Calculated properties

Formula; Space group; Case; Method; Result
Co2NiGa; P4/mmm; on the lattice of Pt2NiGa; PBEsol+DMFT; "largest persistent d-electron local moment in the paramagnet 1.448 Bohr magnetons; largest unscreened (instantaneous) d-shell local moment 1.796 Bohr magnetons; quasiparticle mass enhancement 6.345"
Fe5Si; P-3m1; -; PBEsol+DMFT; "largest persistent d-electron local moment in the paramagnet 2.308 Bohr magnetons; largest unscreened (instantaneous) d-shell local moment 2.598 Bohr magnetons"
VNbBr6; Fm-3m; at 3 GPa; PBEsol+DMFT; "largest persistent d-electron local moment in the paramagnet 2.885 Bohr magnetons; largest unscreened (instantaneous) d-shell local moment 3.014 Bohr magnetons"
CoInSb; F-43m; -; PBEsol+DMFT; "largest persistent d-electron local moment in the paramagnet 0.176 Bohr magnetons; largest unscreened (instantaneous) d-shell local moment 1.348 Bohr magnetons; quasiparticle mass enhancement 1.331"